Relaxed structures from a DFT study of interstitial H at the perfect screw dislocation in ZnTe (F-43m)

They can include metastable forms and reference structures, such as a clean host or a free molecule. Learned potentials proposed many of the starting structures, and made any amorphous part.

The defect in the dipole's cell (HTe288Zn288, net moment 1 μB), relaxed in r2SCAN:
577
Lattice="22.9788 -21.1906 2.1604 22.2197 21.1906 -2.162 0 0 17.2967" pbc="T T T"
Zn 32.444 11.061 -1.002
Te 14.893 10.076 -0.882
Te 29.921 10.241 -0.793
Zn 17.398 10.946 -0.703
Te 17.397 13.59 -0.7
Zn 27.393 14.603 -0.661
Te 19.931 6.566 -0.574
Te 27.429 6.673 -0.593
Te 22.413 10.131 -0.609
Zn 24.902 11.046 -0.631
Te 24.901 13.696 -0.581
Zn 19.884 14.499 -0.58
Zn 22.417 7.483 -0.538
Zn 19.955 3.918 -0.387
Zn 27.439 4.028 -0.409
Te 19.868 17.147 -0.434
Zn 22.343 18.074 -0.385
Te 22.247 20.718 -0.094
Zn 17.653 0.369 0.046
Zn 25.05 0.465 0.003
Te 15.209 -0.559 0.145
Zn 22.707 -3.119 0.325
Zn 32.275 0.634 0.279
Te 6.104 3.158 0.342
Te 27.733 -3.959 0.428
Zn 30.231 -3.07 0.501
Zn 15.235 -3.174 0.558
Zn 38.726 3.824 0.565
Zn 8.555 4.104 0.637
Te 32.823 -7.495 0.843
Te 8.593 6.726 0.759
Zn 12.746 -6.665 0.974
Te 12.744 -4.034 0.974
Te 36.174 3.001 0.973
Zn 33.713 7.514 1.032
Te 11.117 10.146 1.014
Zn 35.346 -6.707 1.144
Te 35.374 -4.074 1.118
Zn 35.561 0.386 1.124
Zn 11.127 7.496 1.12
Te 33.711 10.164 1.119
Zn 13.637 10.969 1.249
Te 10.223 -7.48 1.262
Te 31.174 6.775 1.344
Te 13.685 2.944 1.405
Zn 31.161 4.166 1.417
Te 16.162 6.526 1.438
Zn 28.663 11.101 1.398
Zn 16.135 14.474 1.447
Zn 37.893 -3.347 1.467
Te 18.658 10.076 1.475
Te 26.171 10.189 1.522
Zn 21.148 10.989 1.55
Te 28.67 13.748 1.471
Zn 7.664 -3.077 1.55
Te 37.965 -0.699 1.61
Zn 16.172 3.864 1.627
Te 23.686 6.622 1.634
Zn 18.658 7.426 1.564
Zn 26.17 7.542 1.57
Te 21.147 13.639 1.581
Zn 23.634 14.553 1.597
Te 5.153 -3.935 1.667
Te 28.719 3.134 1.737
Te 21.235 3.047 1.81
Zn 23.707 3.976 1.813
Te 23.609 17.203 1.753
Te 7.421 -0.409 1.972
Zn 40.353 0.392 2.08
Zn 2.48 0.471 2.077
Te 18.907 -0.519 2.234
Te 26.276 -0.438 2.205
Zn 13.819 0.313 2.204
Zn 21.361 0.413 2.17
Zn 28.719 0.481 2.165
Zn 9.684 0.698 2.445
Te 21.601 -18.144 2.483
Zn 24.074 -17.207 2.459
Te 23.976 -3.995 2.512
Zn 18.972 -3.159 2.53
Zn 26.458 -3.072 2.546
Zn 4.836 4.044 2.518
Te 24.056 -14.564 2.64
Zn 19.008 -13.775 2.725
Zn 26.542 -13.642 2.696
Te 26.55 -10.997 2.748
Zn 21.512 -10.205 2.725
Te 21.515 -7.555 2.691
Zn 24.004 -6.641 2.672
Te 16.497 -4.069 2.712
Te 31.601 -3.896 2.747
Te 40.044 2.979 2.66
Te 19.021 -11.121 2.809
Te 29.06 -7.441 2.795
Zn 16.507 -6.706 2.828
Te 9.865 3.258 2.829
Te 16.511 -14.693 2.876
Zn 29.047 -10.088 2.876
Zn 32.154 0.754 2.949
Zn 14.009 -10.205 3.045
Zn 31.574 -6.557 2.954
Te 14.007 -7.563 3.101
Zn 34.942 4.039 3.127
Zn 11.505 -3.084 3.167
Zn 34.149 -3.144 3.232
Te 34.966 6.668 3.183
Te 36.613 -7.578 3.346
Te 34.41 -0.496 3.334
Te 12.392 6.581 3.339
Zn 32.444 11.068 3.32
Te 11.645 -0.492 3.437
Te 14.894 10.08 3.445
Zn 8.962 -6.569 3.468
Te 32.42 3.293 3.549
Zn 12.44 3.928 3.454
Zn 29.914 7.6 3.541
Te 29.926 10.237 3.539
Te 8.974 -3.912 3.638
Zn 14.909 7.43 3.561
Zn 17.397 10.954 3.616
Te 17.396 13.601 3.617
Te 39.101 -4.07 3.715
Te 19.933 6.565 3.748
Te 27.436 6.674 3.728
Te 22.417 10.132 3.714
Zn 24.907 11.045 3.692
Te 24.905 13.695 3.742
Zn 19.885 14.505 3.745
Zn 27.397 14.601 3.662
Zn 22.419 7.484 3.784
Zn 41.585 -3.176 3.898
Zn 3.872 -3.072 3.869
Te 17.478 2.996 3.853
Zn 19.956 3.919 3.936
Zn 27.45 4.029 3.868
Te 19.865 17.152 3.891
Zn 22.342 18.076 3.938
Te 24.979 3.103 3.994
Te 41.52 -0.53 4.229
Te 3.733 -0.426 4.2
Zn 6.167 0.545 4.188
Te 22.245 20.719 4.233
Te 30.126 -0.357 4.309
Zn 43.976 0.417 4.262
Zn 25.063 0.468 4.34
Te 22.612 -0.474 4.365
Zn 17.653 0.371 4.371
Te 15.209 -0.557 4.47
Te 25.35 -18.085 4.593
Zn 22.715 -3.114 4.65
Zn 20.313 -17.271 4.687
Te 20.238 -4.034 4.704
Te 27.772 -3.923 4.741
Te 6.104 3.159 4.666
Zn 22.784 -13.702 4.814
Te 25.288 -7.488 4.847
Zn 30.267 -2.995 4.795
Te 20.294 -14.624 4.863
Te 27.811 -14.508 4.858
Te 22.789 -11.055 4.882
Zn 25.281 -10.136 4.901
Zn 20.259 -6.677 4.851
Zn 27.783 -6.574 4.925
Zn 15.236 -3.172 4.882
Zn 38.731 3.858 4.911
Zn 17.773 -10.223 4.988
Te 17.771 -7.58 4.979
Zn 8.554 4.105 4.961
Zn 15.274 -13.741 5.075
Zn 30.298 -13.602 5.056
Te 30.311 -10.963 5.063
Te 8.593 6.727 5.083
Te 15.272 -11.094 5.176
Te 32.83 -7.48 5.17
Zn 32.83 -10.133 5.291
Zn 12.748 -6.661 5.297
Te 12.745 -4.031 5.298
Te 36.159 3.106 5.259
Te 11.117 10.149 5.337
Zn 35.665 0.507 5.374
Zn 11.127 7.498 5.444
Zn 33.703 7.552 5.388
Zn 35.355 -6.687 5.475
Te 35.371 -4.041 5.454
Te 33.705 10.192 5.456
Te 10.224 -7.474 5.585
Zn 13.635 10.977 5.573
Te 13.684 2.944 5.728
Te 31.186 6.732 5.679
Zn 28.665 11.102 5.725
Zn 31.147 4.101 5.752
Te 16.162 6.528 5.762
Te 18.66 10.074 5.789
Te 26.174 10.188 5.846
Te 28.671 13.748 5.797
Zn 16.137 14.48 5.766
Zn 7.667 -3.078 5.872
Zn 37.846 -3.149 5.875
Zn 18.659 7.425 5.883
Zn 26.173 7.54 5.891
Zn 21.149 10.989 5.871
Te 21.15 13.638 5.901
Zn 23.637 14.553 5.918
Te 5.156 -3.937 5.989
Zn 16.171 3.865 5.95
Te 23.687 6.625 5.958
Te 21.239 3.05 6.132
Te 28.704 3.163 6.062
Zn 23.711 3.981 6.131
Te 23.613 17.203 6.072
Te 7.422 -0.409 6.292
Te 37.87 -0.535 6.358
Zn 40.301 0.423 6.422
Zn 2.479 0.473 6.401
Zn 28.822 0.539 6.418
Te 26.368 -0.42 6.512
Zn 13.817 0.314 6.528
Zn 21.362 0.416 6.495
Te 18.909 -0.516 6.558
Te 21.61 -18.14 6.802
Zn 24.083 -17.204 6.78
Te 23.999 -3.98 6.833
Zn 9.684 0.698 6.766
Zn 4.836 4.044 6.842
Zn 18.975 -3.156 6.854
Zn 26.485 -3.061 6.862
Te 24.06 -14.561 6.962
Zn 26.546 -13.639 7.018
Zn 21.523 -10.193 7.049
Te 21.527 -7.543 7.014
Zn 24.017 -6.628 6.993
Te 16.499 -4.064 7.036
Te 40.081 3.021 6.977
Zn 19.021 -13.759 7.052
Te 19.03 -11.106 7.132
Te 26.553 -10.993 7.071
Te 29.06 -7.435 7.118
Te 31.582 -3.887 7.072
Te 16.519 -14.664 7.199
Zn 29.049 -10.084 7.199
Zn 16.51 -6.701 7.152
Te 9.863 3.258 7.152
Zn 31.572 -6.553 7.281
Zn 14.011 -10.195 7.371
Te 14.008 -7.555 7.426
Zn 11.505 -3.083 7.492
Zn 35.008 4.064 7.486
Te 34.972 6.685 7.519
Zn 34.114 -3.142 7.57
Te 34.344 -0.478 7.554
Te 36.612 -7.568 7.673
Te 12.391 6.581 7.662
Zn 32.44 11.076 7.661
Zn 8.963 -6.568 7.794
Te 11.643 -0.491 7.762
Zn 12.438 3.928 7.778
Te 14.891 10.081 7.768
Te 32.443 3.325 7.927
Zn 14.907 7.431 7.884
Zn 29.918 7.589 7.867
Te 29.927 10.229 7.864
Zn 17.399 10.941 7.932
Te 17.404 13.583 7.925
Te 39.108 -4.069 8.031
Te 8.974 -3.911 7.963
Te 22.416 10.133 8.037
Zn 24.906 11.045 8.015
Zn 27.397 14.602 7.987
Te 19.933 6.566 8.069
Te 27.435 6.678 8.056
Zn 22.418 7.485 8.107
Te 24.904 13.695 8.065
Zn 19.887 14.504 8.064
Zn 41.583 -3.157 8.226
Zn 3.876 -3.072 8.19
Zn 32.252 0.786 8.221
Te 17.478 2.996 8.175
Zn 27.44 4.038 8.215
Te 19.875 17.15 8.205
Te 24.976 3.103 8.316
Zn 19.955 3.92 8.256
Zn 22.348 18.076 8.258
Te 41.523 -0.516 8.549
Te 3.737 -0.426 8.521
Zn 6.17 0.544 8.51
Zn 43.975 0.422 8.592
Zn 25.095 0.467 8.637
Te 22.259 20.718 8.551
Te 22.634 -0.469 8.676
Te 30.038 -0.405 8.693
Zn 36.598 0.347 8.695
Zn 17.65 0.371 8.693
Te 15.207 -0.558 8.793
Te 25.35 -18.084 8.918
Zn 20.342 -17.249 9.006
Te 20.245 -4.028 9.026
Zn 22.724 -3.11 8.97
Te 6.102 3.158 8.99
Zn 22.797 -13.692 9.137
Te 27.769 -3.926 9.073
Te 20.309 -14.606 9.186
Te 27.811 -14.508 9.182
Te 22.795 -11.046 9.206
Zn 25.286 -10.133 9.225
Te 25.288 -7.485 9.172
Zn 20.265 -6.672 9.174
Zn 15.236 -3.172 9.207
Zn 30.286 -3.074 9.18
Zn 38.761 3.893 9.219
Zn 17.778 -10.216 9.312
Te 17.775 -7.574 9.302
Zn 27.783 -6.58 9.252
Zn 8.553 4.104 9.285
Zn 15.285 -13.728 9.408
Zn 30.298 -13.602 9.38
Te 30.309 -10.963 9.386
Te 8.591 6.726 9.407
Te 15.276 -11.083 9.501
Te 32.827 -7.48 9.494
Te 36.282 2.968 9.466
Zn 32.828 -10.133 9.614
Zn 12.748 -6.66 9.625
Te 12.744 -4.03 9.624
Zn 33.708 7.544 9.732
Te 11.113 10.146 9.66
Zn 35.349 -6.664 9.798
Te 35.347 -4.026 9.792
Zn 11.125 7.496 9.768
Te 33.706 10.184 9.788
Te 10.222 -7.469 9.917
Zn 13.629 10.98 9.896
Te 31.181 6.744 10.019
Zn 28.664 11.097 10.05
Te 13.683 2.943 10.052
Zn 31.133 4.124 10.135
Te 16.161 6.525 10.084
Te 18.66 10.069 10.111
Te 28.669 13.745 10.122
Zn 16.143 14.432 10.076
Zn 37.85 -3.18 10.189
Zn 7.667 -3.079 10.197
Zn 18.659 7.42 10.207
Zn 26.167 7.543 10.22
Te 26.17 10.19 10.171
Zn 21.148 10.988 10.194
Te 21.149 13.638 10.223
Zn 23.636 14.553 10.241
Te 5.156 -3.937 10.313
Zn 16.171 3.863 10.273
Te 23.684 6.624 10.281
Te 28.695 3.159 10.398
Te 23.614 17.202 10.395
Te 21.234 3.049 10.454
Zn 23.705 3.979 10.455
Te 7.423 -0.41 10.616
Te 37.848 -0.587 10.745
Zn 2.487 0.474 10.722
Te 26.331 -0.427 10.844
Zn 21.366 0.415 10.805
Zn 40.276 0.37 10.753
Zn 28.768 0.54 10.811
Te 18.911 -0.517 10.876
Zn 13.816 0.312 10.852
Te 21.612 -18.135 11.13
Zn 24.084 -17.204 11.108
Zn 9.685 0.697 11.091
Te 23.992 -3.983 11.159
Zn 18.974 -3.157 11.175
Zn 26.477 -3.07 11.196
Zn 4.834 4.043 11.168
Te 24.061 -14.56 11.287
Zn 26.545 -13.642 11.344
Te 21.526 -7.541 11.339
Zn 24.015 -6.63 11.32
Te 40.072 2.993 11.295
Zn 19.038 -13.745 11.378
Te 26.55 -10.997 11.396
Zn 21.527 -10.188 11.374
Te 29.051 -7.446 11.446
Te 16.499 -4.066 11.359
Te 31.578 -3.917 11.426
Te 16.542 -14.642 11.524
Te 19.035 -11.097 11.458
Zn 29.045 -10.093 11.525
Zn 16.51 -6.703 11.477
Te 9.863 3.257 11.476
Zn 31.564 -6.575 11.611
Zn 14.011 -10.198 11.701
Te 14.008 -7.558 11.752
Zn 11.503 -3.085 11.819
Te 34.241 -0.502 11.773
Zn 35.033 3.923 11.757
Te 34.985 6.582 11.811
Zn 34.102 -3.102 11.942
Te 36.603 -7.566 11.997
Te 12.39 6.578 11.986
Zn 32.44 11.066 11.992
Zn 8.96 -6.568 12.125
Te 11.643 -0.492 12.088
Zn 12.439 3.926 12.102
Te 14.892 10.074 12.087
Zn 14.907 7.426 12.207
Zn 29.911 7.59 12.207
Te 29.923 10.229 12.192
Te 17.41 13.565 12.248
Te 39.137 -4.133 12.314
Te 8.972 -3.911 12.29
Te 32.447 3.269 12.257
Zn 17.402 10.928 12.258
Zn 24.901 11.046 12.341
Zn 27.392 14.604 12.309
Te 19.93 6.566 12.396
Te 27.427 6.679 12.382
Zn 22.415 7.483 12.432
Te 22.412 10.132 12.362
Te 24.9 13.696 12.391
Zn 19.887 14.499 12.389
Zn 41.59 -3.169 12.541
Zn 3.876 -3.071 12.514
Te 17.477 2.994 12.499
Te 19.876 17.146 12.53
Zn 32.235 0.718 12.633
Te 24.963 3.101 12.64
Zn 19.954 3.919 12.583
Zn 27.425 4.039 12.552
Zn 22.349 18.072 12.582
Te 3.74 -0.425 12.845
Zn 6.173 0.544 12.835
Te 41.553 -0.532 12.86
Zn 43.991 0.419 12.908
Te 22.266 20.716 12.874
Te 22.608 -0.476 12.999
Te 29.985 -0.421 13.037
Zn 36.389 0.339 12.998
Zn 17.653 0.369 13.014
Zn 25.06 0.465 12.968
Te 15.209 -0.56 13.116
Te 25.349 -18.084 13.246
Zn 20.326 -17.265 13.336
Te 20.235 -4.035 13.35
Zn 22.712 -3.116 13.295
Te 6.103 3.157 13.315
Te 27.752 -3.939 13.404
Te 20.306 -14.617 13.514
Te 27.809 -14.51 13.507
Zn 22.792 -13.699 13.464
Te 22.79 -11.053 13.532
Te 25.281 -7.493 13.498
Zn 20.257 -6.679 13.499
Zn 15.235 -3.174 13.531
Zn 30.265 -3.081 13.516
Zn 38.739 3.855 13.531
Zn 17.77 -10.228 13.639
Zn 25.281 -10.14 13.551
Te 17.768 -7.584 13.628
Zn 27.775 -6.59 13.581
Zn 8.553 4.102 13.61
Zn 15.277 -13.753 13.73
Zn 30.296 -13.606 13.705
Te 30.307 -10.969 13.712
Te 8.591 6.723 13.732
Te 15.268 -11.104 13.827
Te 32.824 -7.492 13.821
Te 36.256 2.935 13.821
Zn 32.826 -10.141 13.94
Te 12.744 -4.034 13.948
Zn 12.746 -6.665 13.951
Zn 33.72 7.481 14.033
Te 11.114 10.14 13.986
Zn 35.339 -6.66 14.127
Te 35.348 -4.028 14.133
Zn 11.126 7.492 14.093
Te 33.71 10.137 14.102
Te 10.221 -7.477 14.244
Zn 13.633 10.966 14.216
Te 31.182 6.718 14.338
Zn 37.882 -3.229 14.434
Te 13.684 2.943 14.376
Te 16.162 6.525 14.409
Te 18.657 10.073 14.447
Zn 28.656 11.108 14.37
Te 28.666 13.753 14.444
Zn 16.152 14.416 14.398
Zn 7.664 -3.077 14.524
Zn 31.146 4.091 14.47
Zn 18.658 7.424 14.536
Zn 26.163 7.541 14.548
Te 26.167 10.189 14.495
Zn 21.147 10.987 14.521
Te 5.153 -3.935 14.638
Zn 16.172 3.863 14.598
Te 23.68 6.622 14.606
Te 21.146 13.637 14.552
Zn 23.632 14.553 14.569
Te 28.684 3.157 14.718
Te 23.609 17.202 14.725
Te 21.232 3.047 14.781
Zn 23.704 3.977 14.785
Te 37.824 -0.685 14.904
Te 7.422 -0.409 14.943
Zn 40.219 0.319 15.017
Zn 2.493 0.473 15.047
Zn 21.356 0.412 15.134
Zn 28.724 0.54 15.132
Te 18.904 -0.521 15.202
Te 26.292 -0.435 15.168
Zn 13.819 0.312 15.176
Zn 24.075 -17.207 15.435
Zn 9.685 0.697 15.418
Te 21.604 -18.142 15.46
Te 23.976 -3.992 15.483
Zn 18.969 -3.161 15.501
Zn 26.458 -3.076 15.522
Zn 4.834 4.043 15.492
Te 24.058 -14.564 15.614
Zn 24.005 -6.639 15.644
Te 40.034 2.951 15.622
Zn 19.023 -13.762 15.701
Zn 26.543 -13.644 15.669
Te 26.549 -10.999 15.721
Zn 21.517 -10.199 15.699
Te 21.517 -7.551 15.664
Te 16.494 -4.072 15.684
Te 31.599 -3.9 15.745
Te 16.53 -14.671 15.848
Te 19.026 -11.111 15.783
Zn 29.045 -10.091 15.848
Te 29.055 -7.445 15.77
Zn 16.504 -6.71 15.802
Te 9.865 3.257 15.801
Zn 31.568 -6.556 15.928
Zn 14.005 -10.214 16.024
Te 14.004 -7.571 16.076
Zn 11.504 -3.084 16.142
Zn 34.925 3.863 16.124
Te 34.975 6.54 16.141
Te 36.612 -7.585 16.311
Zn 34.128 -3.004 16.259
Te 34.278 -0.404 16.302
Te 12.392 6.579 16.312
Zn 8.959 -6.565 16.447
Te 11.646 -0.493 16.41
Zn 12.44 3.926 16.427
Zn 14.909 7.427 16.533
Zn 29.903 7.607 16.504
Te 39.15 -4.151 16.615
Te 8.972 -3.909 16.614
Te 32.394 3.158 16.58
Zn 3.872 -3.072 16.841
Te 17.478 2.994 16.825
Zn 41.594 -3.174 16.868
Te 24.968 3.101 16.968
H 38.047 -0.597 17.175
Te 41.544 -0.525 17.159
Te 3.736 -0.427 17.174
Zn 43.99 0.416 17.221
Zn 6.17 0.544 17.162
Te 22.6 -0.479 17.328
Te 29.918 -0.448 17.325
Te 25.349 -18.085 17.57
Zn 20.291 -17.288 17.663
Te 20.23 -4.04 17.676
Te 20.29 -14.636 17.837
Te 27.809 -14.51 17.832
Zn 22.778 -13.712 17.787
Te 25.271 -7.505 17.821
Zn 20.252 -6.685 17.824
Te 22.782 -11.064 17.856
Zn 25.273 -10.15 17.874
Zn 27.765 -6.603 17.902
Zn 15.259 -13.777 18.049
Zn 30.296 -13.607 18.029
Te 30.306 -10.969 18.036
Zn 17.761 -10.238 17.962
Te 17.764 -7.592 17.952
Te 15.262 -11.123 18.151
Zn 32.826 -10.144 18.263
